Calculations on a (11-20)-oriented surface of PbLi2F6 in P-31m, no. 162 (7.6 Å film) with HISS yield an electron affinity χ of 7.05 eV.
With SCAN, we obtain for HgZn2Te3 in Imm2 (remark: doubtful: it includes the strain energy of another functional's geometry) a formation enthalpy of -0.36 eV atom⁻¹.